Computed values

| Formula | Symmetry | Method | Remark | Result |
|---|---|---|---|---|
| BaVN2I | C2221 | r2SCAN+rVV10 | - | bulk modulus 37 GPa |
| BaSrWO$_{5}$ | P2$_{1}$/m | DFT (r2SCAN) | - | net moment 0.00 μB per atom |
| antiperovskite Sc$_{3}$TlC | - | DFT (PBE) | - | energy of formation -0.63 eV per atom |
| Sr$_{3}$AsCl$_{3}$ | Pm$\bar{3}$m | hybrid DFT (HSE06) | - | calculated band gap 2.42 eV |
| Ta4V2Ni3Si3 | Amm2 | DFT (r2SCAN) | the magnetic order is undecided | net moment 0.09 μB per atom |
| Ba4Hf3S10 | I4/mmm | DFT (r2SCAN) | - | net moment 0.00 μB per atom |
| Na$_{4}$NH$_{2}$(NH$_{2}$) | P1 | DFT (r2SCAN) | - | energy of formation -0.27 eV per atom |
| stannite CuZn$_{2}$InS$_{4}$ | I$\bar{4}$2m | hybrid DFT (HSE06) | - | calculated least direct gap 2.05 eV |
| NiPdSi | P$\bar{6}$2m | DFT (r2SCAN) | - | density 8.60 g/cm³; energy above competing phases 41 meV/atom; cohesive energy 5.08 eV/atom; states at Fermi level 0.23 per eV per atom |
| Ti$_{5}$Mo$_{2}$C$_{3}$N$_{4}$ | R3m | DFT (r2SCAN) | - | density 6.32 g/cm³; energy above competing phases 22 meV/atom; cohesive energy 6.77 eV/atom; states at Fermi level 0.24 per eV per atom |
| ScAlCrTiO6 | P1 | r2SCAN+U | - | largest atomic moment 2.44 μB; magnetisation 0.00 T; lead of parallel spins over the best other order -11.8 meV per magnetic atom |
| NaMgBi | P4/nmm | r2SCAN+rVV10 | - | shear modulus 16 GPa; Young's modulus 41 GPa |